We ran r²SCAN on r²SCAN+rVV10 geometries on a C atom (bonded to 3 H and Si; one of 3 alike) of intact adsorbed SiMe3(OH) on RuAl(110) (clean surface) (coverage 1.00 per nm²) (remark: the hole is probably overscreened in this small cell; a charge-transfer final state, so the main line may lie higher) and found that its Bader charge of C (with the core hole, counting its charge) is -1.45 e and its adsorbate's gain of Bader electrons with the core hole (which overstates the charge transfer) is 0.53.
When an O atom (of a hydroxyl; neighbours In at 2.14 Å (which has 6 O), In at 2.15 Å (5 O); H at 0.963 Å; 0.96 Å from the defect) at interstitial H (charge -1; as a hydroxyl; nearest metals In at 2.6 Å, In at 2.6 Å, In at 2.8 Å, Zn at 3.1 Å and In at 3.2 Å) in amorphous In-Ga-Zn oxide (In:Ga:Zn = 2:2:1) is calculated with r2SCAN (remark: such values missed their lab check; a learned potential made the glass; metals trap two of the electrons, and in HSE06 such forms are almost never as stable as charge +1; includes a lasting rearrangement of the glass), the quadrupole coupling C_Q of ¹⁷O is -7.24 MHz and the field-gradient asymmetry η is 0.51.
We ran r2SCAN on an O atom (bonded to 3 In and 1 Zn; 3.07 Å from the defect) at interstitial H (charge -1; as H on metal; nearest metals In at 1.7 Å, In at 1.9 Å, In at 2.7 Å, In at 2.8 Å and In at 3.4 Å) in amorphous oxide of In and Zn in the atomic ratio 1:1 (remark: not checked against measurements; a learned potential made the glass; usually not the lowest form at this charge; without the cell's charged background, about 0.2 eV higher per unit of positive charge; with the core hole its sign may differ) and found that its initial-state O 1s binding-energy shift (relative to its element's mean in the defect-free film) is 0.10 eV and its initial-state O 1s binding-energy shift (relative to the same atom without the defect) is 0.26 eV.
When the reaction 2 N(surface) + 3 H2O(g) → 3 O(surface) + 2 NH3(g) on rearranged form of bare β-Si3N4(0001), after replacing 2 N by 3 O at 2.7 places per nm² (1.50 nm² cell) is calculated with HSE06//r²SCAN+rVV10 (remark: not checked against measurements; a rebuilt layer, which a real surface needn't reach; its edge-sharing tetrahedra may be unusually reactive), the mean reaction energy (from zero up to this coverage) is -5.29 eV and the mean reaction energy (from 2.0 per nm² up to this coverage) is -4.72 eV.
We ran PBEsol ΔSCF on HSE06 geometries on a Zn atom (bonded to 5 O at 1.95 to 2.22 Å; 2.0 Å into the amorphous In3GaZn2O8 from the interface) in a stack of a-Al2O3 on a-In3GaZn2O8 (remark: atoms' shifts narrowly missed their lab check; one small model of the interface) and found that its core-level Zn 2p binding-energy shift (relative to the mean line inside the amorphous In3GaZn2O8) is 0.55 eV, its initial-state part of the Zn 2p shift (relative to the mean line inside the amorphous In3GaZn2O8) is 0.36 eV and its final-state (screening) part of the Zn 2p shift (relative to the mean line inside the amorphous In3GaZn2O8) is 0.19 eV.
When an antiparallel bilayer of CdI2-type ZnCl2 on H-MoTe2 in AbA CbA stacking (sites lettered from the bottom, anions in capitals, strained to a common lattice) is calculated with rev-vdW-DF2 (remark: not checked against measurements), the electrostatic potential step (vacuum above minus below) is 132.4 mV, the interlayer shear mode of rigid layers is 13.2 cm-1 and the interlayer breathing mode of rigid layers is 29.0 cm-1.
When the gas-phase dissociative electron attachment e⁻ + ZnH(vinyl) → Zn(vinyl) + H⁻ is calculated with PBE0-D3(BJ)//ωB97X-D3(BJ) (remark: not checked against measurements), the thermochemical threshold energy at 0 K is 2.67 eV.
When perovskite BaTiO3 with 2 Ta for Ti and 1 Ba vacancy in 8 formula units (lowest arrangement found, stress-free, space group Cm, pseudocubic axes a ≤ b ≤ c) is calculated with LDA (remark: not checked against measurements; includes local shifts around the defects), the mean polar displacement of Ti along a is 0.057 Å, the mean polar displacement of Ti along b is 0.057 Å and the mean polar displacement of Ti along c is 0.105 Å.
When a Zn atom (bonded to 4 O at 1.95 to 2.03 Å) in amorphous oxide of In and Zn in the atomic ratio 1:3 (defect-free, quenched sample 4) is calculated with r2SCAN (remark: such values missed their lab check; a learned potential made the glass), the quadrupole coupling C_Q of ⁶⁷Zn is 24.1 MHz and the field-gradient asymmetry η is 0.66.
When the reaction OH* + CF3COOH → O2CCF3* + H2O (surface group's replacement) on α-cristobalite SiO2(101) with 4.9 single silanols per nm² (1.63 nm² cell) is calculated with r²SCAN+rVV10 (remark: the saddle covers only a later part of the step), the H-O distance at the transition state (a bond that the reaction forms) is 0.97 Å, the Si-O distance at the transition state (a bond that the reaction forms) is 1.71 Å, the O-H distance at the transition state (a bond that the reaction breaks) is 2.64 Å, the Si-O distance at the transition state (a bond that the reaction breaks) is 2.27 Å and the lower bound on the transition state's imaginary frequency is 72 cm-1.
When a shorted capacitor of tetragonal (P4mm) BaTiO3 (001) between Au(001) electrodes (16 cation planes thick, ending in TiO2 below and BaO above, fcc Au strained to fit the film, abrupt single-domain model, polarized toward the top interface, reached by spontaneous reversal from the opposite polarity) is calculated with r²SCAN+rVV10 (remark: not checked against measurements; a band edge is near the Fermi level in r2SCAN+rVV10, so carriers may spill into the film), the out-of-plane zero-field polarization of the structure in the film's middle is 35.2 μC/cm².
When the etch step *GaF2 + *N + HF(g) + H2O(g) → *GaF2-F + *N-H + H2O(g) (HF splitting its H-F bond over GaF2 and N, with H2O as the proton's relay) on GaN(0001), with three F for every four top Ga atoms (1.05 nm² cell) is calculated with ωB97M-V//r²SCAN+rVV10 (remark: not checked against measurements; the polar slab has an unscreened field), the co-adsorption energy of both molecules before reaction (negative if bound) is -3.04 eV.
When an isolated pair of neutral Pd and Bi atoms (lowest electronic state found, positive if the Bi end is positive) is calculated with scalar-relativistic r²SCAN, the dipole moment (1.5 Å apart) is 0.39 D, the dipole moment (1.6 Å apart) is 0.02 D, the dipole moment (1.8 Å apart) is -0.01 D, the dipole moment (2 Å apart) is -0.09 D, the dipole moment (2.2 Å apart) is -0.06 D and the dipole moment (2.4 Å apart) is -1.21 D.
We ran PBEsol on polar orthorhombic (Pca21) ZrO2 with Lu on 6.25% of the cation sites and compensating vacancies on 1.56% of the O sites ((111) film at 0% biaxial strain, one quasi-random Zr30Lu2O63 cell) (remark: not checked against measurements) and found that its mean static permittivity (at fixed strain) is 26.2, its static permittivity normal to the film (at fixed strain) is 25.8, its mean optical permittivity is 5.43, its static permittivity along the long axis a (at fixed strain) is 22.2, its static permittivity along b (at fixed strain) is 28.0 and its static permittivity along the polar axis c (at fixed strain) is 28.2.
We ran BEEF-vdW on rescaled rev-vdW-DF2 geometries on subsurface interstitial S under the Al(111) surface (2.0 S atoms/nm², most stable site 2.15 to 4.3 Å deep) (remark: the same calculation in rev-vdW-DF2 missed its lab check on pure metals; a host atom moved far off its site) and found that its absorption energy (S taken from gaseous H2S minus H2, negative if exothermic) is 1.56 eV and its energy relative to S on the surface is 3.33 eV.
When the capture of a free electron by vapor-phase Mo(CO)4(OH2) with dissociation to Mo(CO)3(OH2)⁻ + CO is calculated with B2GP-PLYP-D3(BJ)//ωB97X-D3(BJ) (remark: not checked against measurements), the thermochemical threshold energy at 0 K is 0.63 eV.
When a 4-atom Ir cluster on bare TaC(100) (lowest heaped or upright form) is calculated with r²SCAN+rVV10, the shortest Ir-Ir distance within the cluster is 2.47 Å, the shortest distance to a surface C atom is 1.91 Å, the net Bader charge on the cluster is -1.61 e, the net Hirshfeld spin moment on the cluster is 0.0 μB and the adhesion energy against the free cluster frozen in this shape (positive if bound) is 14.13 eV.
When the Mo(110)/wz-AlN(0001)/Mo(110) heterostructure under short-circuit conditions (12 cation planes thick, bcc Mo strained to fit the film, abrupt single-domain model) is calculated with TASK on r²SCAN+rVV10 geometries (remark: not checked against measurements), the out-of-plane electric field in the film (negative if it opposes the polarization) is 2.5 MV/cm.
We ran r²SCAN + T-matrix and Boltzmann transport on a Zn_{i} center in 4H-SiC (4H polytype, charge +2, no free-carrier scattering, 1e20 defects/cm³, averaged over directions) (remark: this method missed its lab check on dopants that give free carriers; the defect's scattering is probably a little low) and found that its reduction of the lattice thermal conductivity at 300 K is 60 % and its added thermal resistivity at 300 K is 3.4 m K/kW.
When the aqueous oxidation of the Ge-Sn bond of GeH2(OH)-SnH3 (a cluster model of GeSn) by H2O2 (3 further explicit waters, etchant at 1 mol/L, one-step oxidation) is calculated with ωB97M-V/SMD//B3LYP-D4 (remark: this method missed its lab check; probably too high, as this functional overestimates saddles with a long O-O bond), the electronic energy of the transition state relative to the separated reactants (Ge-O forms, Sn-O forms, Ge-Sn breaks, O-O breaks and 2 H transfers) is 99.5 kJ/mol.
When the (110) surface of fluorite PtAl2 with one Cl adatom per cell (148 Å² surface cell) is calculated with PBEsol + Boltzmann transport (remark: the same calculation in r2SCAN missed its lab check on pure metals), the diffuseness 1 - p of electron scattering (share of drift momentum lost, 0 if specular) is 0.450, the added resistivity times thickness per surface of a thick film (averaged over current directions) is 6.53 μΩ cm nm, the added resistivity times thickness per surface of a thick film (current along [1-10]) is 5.52 μΩ cm nm, the added resistivity times thickness per surface of a thick film (current along [001]) is 7.54 μΩ cm nm, the diffuse-scattering cross-section per defect is 13.7 Å² and the rise in resistivity times thickness over the clean surface's, scaled to one defect per nm² is 1.98 μΩ cm nm.
When Si,C-codoped wurtzite Al0.67Sc0.33N with 8.33% of the cation sites occupied by Si and 8.33% of the anion sites by C (stress-free, one quasi-random Al28Sc16Si4C4N44 cell) is calculated with r²SCAN+rVV10, the volume per cation site is 22.92 Å³, the c/a ratio is 1.516 and the mean internal parameter u is 0.3986.
We ran r²SCAN+rVV10 on layered hexagonal (held flat) AlN with Er on 25% of the cation sites (stress-free, one quasi-random Al36Er12N48 cell) and found that its volume per cation site is 22.85 Å³ and its c/a ratio is 1.290.
When an O atom (bonded to C and Mo) of intact adsorbed Mo(CO)6 on Ir(111)-(2×2) with 0.25 ML of O in fcc sites (coverage 0.98 per nm²) is calculated with r²SCAN ΔSCF on r²SCAN+rVV10 geometries (remark: not checked against measurements; partly dissociated, with a bond stretched by over 18%; at best metastable, as a reacted form is lower; a bond of the surface opens), the core-level O 1s binding-energy shift (relative to O bonded to C in gaseous hexacarbonylmolybdenum, after adding the adsorbate-free surface's work function) is -1.42 eV, the initial-state part of the O 1s shift (relative to O bonded to C in gaseous hexacarbonylmolybdenum, after adding the adsorbate-free surface's work function) is 0.79 eV and the final-state (screening) part of the O 1s shift (relative to O bonded to C in gaseous hexacarbonylmolybdenum, after adding the adsorbate-free surface's work function) is -2.21 eV.